- amorphous Si₂N₂O terminated with 1.7 NH₂, 3.4 OH and 3.4 NH groups per nm², etch step (*NH)(*O)Si(OH)2 + H2O(g) → (*O)Si(OH)3 + *NH2 (H2O breaking the Si-N back bond; once the site has reacted with 1 H2O), at the Si atom initially coordinated to three O at 1.62, 1.63 and 1.66 Å and one N at 1.71 Å, breaking the 1.71 Å bond, 1.18 nm² supercell: transition-state theory on r²SCAN+rVV10 (remark: this method missed its lab check on barriers; its edge-sharing tetrahedra may be unusually reactive; one patch of a glass that a learned potential made; one site of one small amorphous model; the surface is metastable, as it has a lower form) decadic logarithm of the barrier-crossing frequency per vacant site in s⁻¹ from the gas at 1 Torr and 250 °C -10.9, decadic logarithm of the barrier-crossing frequency per vacant site in s⁻¹ from the gas at 1 Torr and 600 °C -5.7, log10 of the elementary-step rate constant in s⁻¹ from the adsorbed state at T = 25 °C -21.8, log10 of the elementary-step rate constant in s⁻¹ from the adsorbed state at T = 250 °C -7.2, log10 of the elementary-step rate constant in s⁻¹ from the adsorbed state at T = 600 °C 0.5
- hydroxylated rutile SnO₂(110) with terminal OH at 4.7 nm⁻² and bridging OH at 4.7 nm⁻², reaction OH* + H2S → SH* + H2O (surface group's replacement), 1.29 nm² supercell: transition-state theory on rev-vdW-DF2//r²SCAN+rVV10 (remark: not checked against measurements; sensitive to the slab's thickness) log10 of the number of barrier crossings per second per free site from the gas at 1 Torr, 100 °C -8.9, log10 of the number of barrier crossings per second per free site from the gas at 1 Torr, 200 °C -6.6, log10 of the number of barrier crossings per second per free site from the gas at 1 Torr, 300 °C -5.1, log10 of the number of barrier crossings per second per free site from the gas at 1 Torr, 400 °C -4.1, log10 k_ads→TS (k in s⁻¹) at 100 °C -2.8, log10 k_ads→TS (k in s⁻¹) at 200 °C 0.2